We ran r2SCAN on a neutral Sb vacancy in PtSbS in P213 (24-atom cell, from the pure elements) and found that its formation energy is 1.9 eV.

We ran r2SCAN on In replacing Mg (site 2 of 2) in ordered Ba2.5Ca0.5Mg2 in No. 123 (1/16 substitution) and found that its density of states within about 0.4 eV of the Fermi level is 0.997 states/eV per atom.

When BaPbCa2SbBiS in No. 107 is calculated with HSE06, the formation energy is -1.1 eV/atom.

When Ir4Al (100) in No. 87 (t_film = 9.0 Å) is calculated with HSE06, the density of states within about 0.2 eV of the Fermi level is 0.511 states/eV per atom.